m-HfO2, (Sn_Hf–Sn_Hf) defect complex, spin-1/2 center with charge +1 and roughly C1 symmetry by r2SCAN on HSE06 geometries → net spin on all the Hf atoms -0.04 electrons, net spin on all the O atoms 1.05 electrons, net spin on all the Sn atoms -0.01 electrons
HfO4Zr (No. 7), (Mg_Hf–Ta_Hf) defect complex, spin-1/2 center of approximate C1 symmetry in the -2 charge state, polar o-phase, Hf and Zr ordered on alternate (001) planes by PBEsol on HSE06 geometries → net spin on all the Hf atoms 0.03 electrons, net spin on all the Mg atoms 0.00 electrons, net spin on all the O atoms 0.26 electrons, net spin on all the Ta atoms 0.54 electrons, net spin on all the Zr atoms 0.18 electrons